First-principles data

Compound  Space group  Method  Result
K2ZrPd2  P4/nmm  r²SCAN  crystal density 3.14 g/cm^3; energy of cohesion 3.37 eV/atom; density of states at the Fermi level 0.587 per eV per atom
RhTeBr  C2/m  r²SCAN+rVV10, averaged at 300 K  mean hole effective mass mh* 1.27 m_e